Computed values

HISS predicts that the (100) facet of NiCoGe (Pmc21, no. 26) (d_slab = 9.4 Å) has a net spin moment of 0.64 μ_B/atom.
DFT-PBEsol predicts that CoMg3Ca4S8 (Fmm2, no. 42) has a net spin moment of 0.06 μ_B/atom.
DFT-r2SCAN gives Ga2Ir3Fe (P4/mmm, no. 123) a net spin moment of 0.73 μ_B/atom.
DFT-PBEsol predicts that Zn2Fe (Cmcm, no. 63) has a net spin moment of 0.72 μ_B/atom.